Calculated properties

MgCd3Zn2Te6 (space group No. 8) by DFT (PBEsol) => volume 32.0 Å³ per atom
Sr4Pd2Au (space group No. 166), R-3m chemical order, 50% hetero-pairs by DFT (PBEsol) => volume 29.1 Å³ per atom